Crystal; Space group; System; Theory; DOS within ~0.2 eV of EF [states/eV per atom]
Hf2AgZn2; P4/mbm, No. 127; (101) surface, slab thickness = 10.2 Å; DFT-HSE06; 0.586
RhPt3In; Cmcm, No. 63; (001) surface, slab thickness = 7.9 Å; OFR2; 1.108